With DFT-PBEsol, we obtain for the (010) ordered GaAs0.75Sb0.25 surface (space group Cm, No. 8) (8.2 Å thick) a surface energy σ of 0.52 J/m².
With LAK, we obtain for Na(Ca) (next to 1 Ca, 12 Mg and 3 Sr) in ordered Sr0.25Ca0.75Mg2 (space group P3m1, No. 156) (1 of 9 replaced) an electronic density of states near the Fermi level (within about 0.4 eV) of 0.596 states/eV per atom.
With DFT-PBEsol, we obtain for a (0001) slab of low quartz (SiO2) (7.3 Å thick) an electron affinity (EA) of 4.87 eV. Experiment gives SiO2 (phase not stated) an electron affinity of 0.9 eV.
With rSCAN, we obtain for ordered ZnTe0.5S0.5 (space group P-4m2, No. 115) an atomic volume of 23.8 A^3/atom.